First-principles data

Calculations on orthorhombic MoPdPt in Imm2 with HSE06 hybrid DFT yield a calculated band-gap energy of 0.00 eV.
Calculations on tetragonal SnV8 in I4/mmm with PET-OMat-S (machine-learned potential) yield a ΔH_f of -0.02 eV/atom.
Calculations on monoclinic Hf2PtS2Se3Te in Cm with r2SCAN+D3(BJ) yield a V/N of 24.1 Å³ per atom.
Calculations on a 2D sheet of orthorhombic CrGaSe3 in Cmc21 (2 ML) with r2SCAN+rVV10 yield a magnetization M of 0.60 Bohr magnetons per atom.
Calculations on the (100) surface of monoclinic AuHf2Pt in P21/m (10.2 Å thick) with r2SCAN meta-GGA (remark: doubtful) yield an average DOS within approximately ±0.2 eV of the Fermi level of 0.559 states/eV per atom.
Calculations on V6CrOs3Ru2 in Immm with HSE06 hybrid DFT yield a ΔH_f of -0.33 eV/atom.
Calculations on neutral v_Tl in rhombohedral Cl3SnTl in R3c (simulation box of 30 atoms) with HSE06 hybrid DFT yield a calculated largest spacing between adjacent energy levels near the Fermi level of 1.792 eV and a calculated energy of the lowest unoccupied state relative to the highest occupied state of 0.000 eV.
Calculations on a (10-10) thin film of C3Nb4V2 (approximately 9 Å in thickness, {11-20}-oriented in the parent hexagonal frame, tungsten in place of the outermost niobium) with HSE06 hybrid DFT yield an average DOS within approximately ±0.2 eV of the Fermi level of 0.300 states/eV per atom, a spin polarisation near the Fermi level of 6.80 % and a largest atomic spin magnetic moment of 1.404 μB.